Computed values

Formula; Symmetry; System; Theory; Atomic volume [Å^3/atom]
InGaZnO4; R3m; -1.5% uniaxial strain along [1-100]; PET-OMat-S (machine-learned potential); 12.1
Sc2AlHg; Fm-3m; -; DFT (LDA); 19.4
VSi; P2₁3, No. 198; -; MACE-MPA-0 (machine-learned potential); 13.3
IrRh₃; Pm-3m, No. 221; [001] axis strained uniaxially by +3%; optB88-vdW; 14.4